Calculated properties

transition-state theory on r²SCAN+rVV10 (no better than guessing on published processes) run on clean molybdenum (110) versus OH-terminated amorphous SiO2 (4.1 OH/nm²), initial uptake of MoCl5 after the inhibitor benzotriazole (100 Pa; a layer with a one-molecule gap in each cell wherever it stays), precursor supplied at 10 Pa (remark: this method missed its lab check on sticking probabilities; first steps on ideal surfaces, not a film's selectivity; one patch of a glass that a learned potential made; the slab has a lower form; this approach missed its lab check on selectivity; uptake on Mo(110) may be too high; uptake on SiO2 may be too low) finished: base-10 logarithm of the uptake rate on Mo(110) relative to SiO2 at 250 °C = 3.2, base-10 logarithm of the uptake rate on Mo(110) relative to SiO2 at 400 °C = 3.6